{"formula": "otherwise H-passivated (110) surface of Si", "case": "those unreacted Si-H bonds that were held in place (7 per cell) around the step SiHCl3(g) → SiCl3* + H* (at two bonded surface atoms (bare Si and bare Si)), 1.3 nm² supercell", "xc": "finite-field PBEsol", "remark": "not checked against measurements; the product may have lower forms; each bond is taken as a local mode", "total infrared stretching intensity after the reaction step, polarised perpendicular to the surface [km/mol]": 32}